Simulation summary

## MnFe3Si4 (110) [Im-3m], NM calculation
r2SCAN meta-GGA results
surface energy: 2.1 J/m²

## Os2As2TeSe [P21], (010) surface
r2SCAN+rVV10 results
remark: may be polar
surface energy: 1.5 J/m²

## NaLi3MoO5 (11-1) [P-1]
r2SCAN+U results
surface energy: 0.6 J/m²

## Nb6Tc7Al [R-3], (40-41) surface
r2SCAN meta-GGA results
surface energy: 3.1 J/m²